We ran PBEsol on a tantalum atom occupying a molybdenum lattice site (Ta_{Mo}) in orthorhombic ordered V3W0.5Mo0.5 (No. 38) (1 of 4 replaced) and found that its substitution energy is 0.46 eV.
When the (11-20) surface of SrHfP2 (R3m) (11.5 Å film) is calculated with LDA, the work function is 3.34 eV.
When rhombohedral AlAg6 (No. 148) is calculated with r²SCAN, the formation energy is -0.02 eV per atom.
We ran PBEsol on a cadmium atom occupying a cobalt lattice site (Cd_{Co}) in Heusler AlCo2Nb (No. 225) (Cd doping level: 12.5%) and found that its lattice constant a is 5.985 Å, its mean distance from the doped site to its 8 nearest neighbours is 2.674 Å and its change in volume per atom is 4.909 %.
When monoclinic PbAtI (No. 8) is calculated with r²SCAN+rVV10, the electron effective mass is 0.28 electron masses.
When a (001) slab of tetragonal NiRh4 (No. 139) (thickness t = 18.2 Å) is calculated with HSE06 (remark: doubtful: it includes the strain energy of another functional's geometry), the surface energy is 2.76 J/m².
When the (10-11) surface of MgAgCl3 (R-3) (10.7 Å film) is calculated with HSEsol, the computed smallest direct gap is 4.574 eV.
When an indium atom occupying a mercury lattice site (In_{Hg}) (site 1 of 2) in tetragonal ordered Mg0.25Hg0.75Se (No. 121) (1 of 12 replaced) is calculated with r²SCAN, the lattice constant a is 6.146 Å, the lattice constant c is 12.30 Å, the mean distance from the doped site to its 4 nearest neighbours is 2.635 Å and the change in volume per atom is 1.036 %.
When tetragonal ZnRh2Ir (No. 139) is calculated with optPBE-vdW (remark: without LO-TO splitting), the highest zone-center phonon is 229 cm⁻¹.
When a cadmium atom occupying an aluminum lattice site (Cd_{Al}) in tetragonal Al2NiNb (No. 123) (1 of 16 replaced) is calculated with SCAN+rVV10 (remark: doubtful: it includes the strain energy of another functional's geometry), the substitution energy is 1.55 eV.
We ran r²SCAN on a (001) slab of orthorhombic AuBa2Se (No. 63) (thickness t = 11.8 Å) and found that its mean distance to the nearest neighbour is 3.144 Å, its distance between the film's outermost nuclei is 9.767 Å and its shortest distance between two atoms is 2.934 Å.
We ran SCAN+rVV10 on a (11-20) slab of trigonal AlBaLiF6 (No. 149) (thickness t = 7.7 Å) (remark: doubtful: it includes the strain energy of another functional's geometry) and found that its surface energy is 0.75 J/m².
We ran PBEsol on tetragonal Co5Ru4 (No. 139) and found that its magnetic moment is 0.08 μB per atom.
When a (110) slab of monoclinic In3Cu (No. 11) (thickness t = 3.5 Å) is calculated with LDA, the computed band gap is 0.00 eV.
We ran rMS-RPBEl on CaAu6Ge2 (P4/mmm) and found that its density of states within about 0.4 eV of the Fermi level is 0.309 states/eV per atom.
When a (110) slab of tetragonal AuMgCa2 (No. 123) (thickness t = 5.1 Å) is calculated with SG4 (remark: doubtful: it includes the strain energy of another functional's geometry), the surface energy is 0.63 J/m².
When a platinum atom occupying a rhodium lattice site (Pt_{Rh}) in cubic Zn7Rh (No. 225) (1 of 4 replaced) is calculated with OFR2, the density of states within about 0.4 eV of the Fermi level is 0.300 states/eV per atom.
When tetragonal Y2Ge2Bi (No. 127) is calculated with MS0, the density of states within about 0.4 eV of the Fermi level is 0.525 states/eV per atom.
We ran LDA on orthorhombic FeMnGe (No. 62) and found that its density of states within about 0.4 eV of the Fermi level is 0.540 states/eV per atom, its spin polarisation near the Fermi level is -50.64 % and its largest spin moment on one atom is 3.132 μB.
We ran LDA on an yttrium atom occupying a lanthanum lattice site (Y_{La}) (site 2 of 2) in monoclinic Ni4Co2La3 (No. 12) (1 of 9 replaced) (remark: doubtful: it includes the strain energy of another functional's geometry) and found that its substitution energy is -0.41 eV.
We ran r²SCAN+rVV10 on monoclinic Ni5AlPt8Hf2 (No. 8) (dopant pair: middle) (remark: doubtful: it includes the strain energy of another functional's geometry) and found that its interaction energy of the pair (negative for attraction) is 1.482 eV.
We ran LDA on an aluminum atom occupying an indium lattice site (Al_{In}) in orthorhombic ordered In0.25Ga0.75As (No. 25) (1 of 4 replaced) and found that its computed gap between filled and empty levels is 0.085 eV.
We ran rVV10 on an atomically thin sheet of monoclinic V2Se3 (No. 12) (2-layer stack) (remark: doubtful: the average over energy may be far from the value at the Fermi level itself, and can even change the other way) and found that its density of states within about 0.2 eV of the Fermi level is 0.485 states/eV per atom.
We ran HSE06 on a (001) thin film of Al2Cu3Au2 (ca. 13 Å thick, in the ordered crystal's own setting, outermost Al sites occupied by In) and found that its density of states within about 0.2 eV of the Fermi level is 0.250 states/eV per atom.